DFT results

Calculations on AgTeSe2 (P4/mmm) with r2SCAN+rVV10 yield a states at Fermi level with spin-orbit coupling of 0.50 per eV per atom.
With DFT (r2SCAN), we obtain for YAlGe (Cmcm) a field gradient Vzz (Ge) of 6.31 ×10²¹ V/m², a field gradient's asymmetry (Ge) of 0.48, a quadrupole coupling size (Ge) of 29.9 MHz and a highest NQR line (Ge) of 4.89 MHz.